DFT results

Within revPBE, K2BiPb3 (R-3m, rhombohedral) is found to have a formation energy per atom of -0.27 eV atom⁻¹.
CsKSn2Cl6 (P4/mmm, tetragonal) was studied in DFT-r2SCAN (remark: doubtful: it includes the strain energy of another functional's geometry), where its formation energy per atom equals -1.57 eV atom⁻¹.